First-principles data

compound, case, theory, remark, "reaction energy before product desorption, relative to the separated reactants [eV]"
amorphous HfO2 with 6.7 OH per nm², "reaction O-[C2H6ClSi]* + Hf(NMe2)4 → O-Hf(NMe2)3* + [C2H6ClSi]NMe2 (Hf(NMe2)4 = tetrakis(dimethylamido)hafnium) at a full inhibitor layer of dichlorodimethylsilane (bound by SiMe2Cl2 + H* → SiC2H6Cl* + HCl; 3.3 per nm²), 1.19 nm² cell", ωB97M-V//r2SCAN+rVV10, not checked against measurements; one patch of a glass that a learned potential made, 0.39